Simulation summary

Formula	Symmetry	Case	Method	Remark	Result
ordered Hf0.5Zr0.5O2	P-1	Co(Zr), ordered alloy	r²SCAN with HSE06 band edges	less sure for a partly filled d or f shell; a charge may not be stable; the carriers may be the host's own; the host's gap may be too narrow; this method missed its lab check	transition level ε(2-/3-) measured from the VBM 5.23 eV; transition level ε(2-/3-) measured down from the CBM 0.15 eV
m-ZrO2	-	Ti(Zr)–O(i) center, charge +1, spin 1/2, about C1 symmetry, nucleus: Zr with 8 O at 2.05 to 2.78 Å, 2.78 Å from the atom with the most spin	PBEsol on HSE06 geometries	the isotropic part lacks core polarization	Zr-91 spin-dipolar hyperfine constant A_dip (A∥ = A_iso + 2A_dip) -2.33 MHz
RhSi (rhodium silicide)	Pnma	V(Si)⁰	PBEsol on r²SCAN geometries	not checked against measurements	formation energy referenced to bulk Si 3.29 eV
polar orthorhombic HfO2	Pca21	Ta(Hf), spin-1/2 center with charge 0 and roughly C1 symmetry	HSE	the electron may be partly the host's own	total hafnium spin population 0.06 electrons; total oxygen spin population 0.23 electrons; total tantalum spin population 0.71 electrons
α-cristobalite SiO2(101) surface with 4.9 single silanol groups/nm²	-	reaction O-Al(OiPr)2* + H2O → O-Al(OH)(OiPr)* + iPrOH (co-reactant's ligand exchange; following O-H* + Al(OiPr)3 → O-Al(OiPr)2* + iPrOH; the grafted Al is bonded to one O and one OH of the surface), A_cell = 1.63 nm²	HSE06-D3(BJ)//r²SCAN+rVV10	-	calculated pre-reaction bandgap of the thin slab with surface states included 6.53 eV; vacuum-aligned highest occupied eigenvalue of the initial slab -7.59 eV; slab LUMO energy relative to vacuum before the reaction step -1.07 eV; calculated E_LUMO − E_HOMO of the thin slab in the TS configuration (surface states counted) 6.19 eV; calculated E_gap (thin slab, incl. surface states, after reaction, any gas product removed) 6.44 eV; highest occupied orbital energy E_HOMO of the reacted slab (vacuum level at zero, any gaseous product desorbed) -7.99 eV
amorphous multicomponent oxide with In, Ga and Zn cations in a mole ratio of 5:1:6	-	In atom (with a share of the trapped electrons; neighbours O at 2.15, 2.17, 2.24 and 2.49 Å; nearest metal Zn at 2.72 Å; 3.1 Å from the defect) at interstitial H (charge -1; as a hydroxyl; nearest metals Zn at 2.4 Å, Zn at 2.4 Å, In at 2.6 Å, In at 2.7 Å and Ga at 3.1 Å)	HSE06 on r²SCAN geometries	such values missed their lab check, which had only other elements; a learned potential made the glass; it may ionize in a larger cell; metals trap two of the electrons, and in HSE06 such forms are almost never as stable as charge +1	¹¹⁵In quadrupolar coupling constant C_Q -333 MHz; asymmetry parameter of the nuclear quadrupole interaction 0.75
MgO (magnesium oxide)	Fm-3m	Na(Mg)–Ti(Mg) center, ground-state structure at each charge state q	r²SCAN	not checked against measurements	Ω_rel for q = -1 with E_F at the valence-band maximum 8.8 Å3; relaxation volume in charge state -1 with the Fermi level at the conduction band minimum -1.0 Å3
gas-phase dissociative electron attachment e⁻ + InMe2(iPr-amd) → InMe2 + iPr-amd⁻	-	iPr-amd: N,N'-diisopropylacetamidinato	ωB97M-V//ωB97X-D3(BJ)	not checked against measurements	thermochemical threshold E_th(0 K) 1.87 eV
Ge(100)-(2×1), with one OH and one H on each dimer, and every OH on the same side of the row	-	band of the rock of CH3 bonded to N (mixed with the antisymmetric N-C stretch of CH3 bonded to N; the 3rd highest in wavenumber of 3 such; 6 modes per cell) at the reacting site after the step O-H* + Hf(NMe2)4 → O-Hf(NMe2)3* + HNMe2, 1.3 nm² cell	GGA-PBEsol	another conformer than in r2SCAN+rVV10; the product may have lower forms	harmonic band position averaged over modes with intensities as weights 1037 cm^-1
Si-I	-	In(Si)–Te(Si) center, charge 0, spin 1/2, about C3v symmetry, nucleus: Te with 3 Si at 2.60 to 2.61 Å and 1 In at 2.85 Å, part of the defect, 2.6 Å from the atom with the most spin	r²SCAN on HSE06 geometries	the cell is far too small for this state; the isotropic part lacks core polarization; in a test radical the isotropic part was over 25% off the all-electron value	A_iso(¹²⁵Te) -2188 MHz; anisotropic ¹²⁵Te hyperfine constant b (A∥ = a + 2b) -34.6 MHz
NiAl	Pm-3m	Be migration by the vacancy mechanism, on Ni's site, paired with a vacancy of Ni, rich limits set by the pure elements or spontaneous vacancies, ignoring other compounds	RPBE on r²SCAN geometries	the same calculation in r2SCAN missed its lab check; an upper bound; diffusion in real samples may be far faster	Ni-rich activation energy for diffusion via equilibrium vacancies 3.21 eV; Al-rich activation energy for diffusion via equilibrium vacancies 2.17 eV
an extra Rh atom in hydrogenated amorphous silicon, with 10% H	-	charge -1, Fermi level at mid-gap, mean over cells' lowest sites	HSE06 on r²SCAN geometries	not checked against measurements; a learned potential made the glass; the glass settled further in some cells	solution energy relative to a free Rh atom -6.17 eV
polar Pca2₁ phase of ZrO2 doped with N on 3.12% of anion sites and compensated by vacancies on 1.56% of O sites	-	(001) film, +2% biaxial strain, Zr32O61N2 supercell, uniform switching with polar and spacer layers exchanging roles	r²SCAN	not checked against measurements	energy barrier for polarization reversal 22.9 meV per formula unit; reaction energy of polarization switching, E_final − E_initial, without dopant rearrangement 22.5 meV per formula unit; spontaneous polarization P_s (half the switched charge along c) 39.3 μC/cm2
(Y, Ta) co-doped monoclinic Hf0.5Zr0.5O2 (P21/c) with 6.25% Y and 6.25% Ta on the cation sites	-	polar-phase (001) in-plane lattice, ε_∥ = 0%, this phase in its lowest-energy epitaxial orientation, single quasirandom Hf14Zr14Y2Ta2O64 supercell	DFT-LDA	not checked against measurements	energy relative to the polar o-phase (Pca2_1) film -33.3 meV per formula unit
bare rutile TiO2(110)	-	reaction H2 → H* + H* (dissociative adsorption), in-plane supercell area 1.15 nm²	r²SCAN+rVV10	a product with both H on O may be much lower; sensitive to the slab's thickness	zero-point energy correction to the reaction energy from the separated reactants to the product 0.18 eV
α-quartz GeO2	-	N(O)–Y(Ge) center, ground-state structure at each charge state q	DD-r²SCAN	the pair may not be bound; not checked against measurements	lowest principal value of the force dipole tensor at defect charge q = -2, Fermi level at the top of the valence band (positive when it dilates the crystal) -2.0 eV; second-largest principal value of the elastic dipole tensor P_ij at q = -2 with the Fermi level at the valence band edge (positive sign for expansion) 3.5 eV; largest eigenvalue of the defect force-dipole tensor at charge -2, with the Fermi level at the valence band edge (positive when the defect expands the lattice) 8.7 eV